Calculated properties

When tetragonal Pt5Ag4 in I4/mmm is calculated with r2SCAN+SOC, the ΔEf is 0.02 eV per atom.

We ran DFT (r2SCAN) on the (110) surface of tetragonal LaRhGe in I41md (12.2 Å thick film) and found that its work function is 3.42 eV.

We ran PBEsol+D3 on the (010) surface of orthorhombic SnSeTe in Pnma (8.1 Å thick film) and found that its electron affinity (EA) is 4.36 eV.

We ran WC on a (001) thin film of Zr3As2 (approximately 10 Å thick) and found that its calculated Eg is 0.00 eV.

We ran hybrid DFT (HSE06) on KCuCl2 in R-3m and found that its calculated Eg is 4.85 eV.

We ran DFT-PBEsol on the (100) surface of tetragonal MgLaRhGe2 in I-4m2 (10.4 Å thick film) and found that its work function is 3.68 eV.

We ran HISS+SOC on a sheet of ZrGeSeTe3 in Cmc21 (1 layer) and found that its calculated Eg is 1.66 eV.

When the (010) surface of monoclinic LaSeO3F in P21/m (3.7 Å thick film) is calculated with DFT-PBEsol, the electron affinity (EA) is 2.43 eV.

When a (010) thin film of RbAg2Cl3 (around 8 Å in thickness, indices relative to the ordered structure's axes) is calculated with DFT (LDA), the VBM depth below vacuum is 5.85 eV.

We ran DFT (r2SCAN) on A15 V3Pd in Pm-3n and found that its density of states within about 0.4 eV of the Fermi energy is 1.280 states/eV per atom, its VRH shear modulus G is 90.27 GPa, its aggregate Young's modulus Y (VRH) is 237.1 GPa, its C11 is 384.0 GPa, its C12 is 125.7 GPa and its C44 is 70.78 GPa.

When the (100) surface of tetragonal CaRhGa3 in I4mm (10.5 Å thick film) is calculated with DFT-PBEsol, the density of states within about 0.2 eV of the Fermi energy is 0.520 states/eV per atom.

We ran EAM (force field) on the (100) surface of Ta4Co5 in I4/mmm (16.0 Å film) and found that its surface energy per unit area is 2.27 J/m2.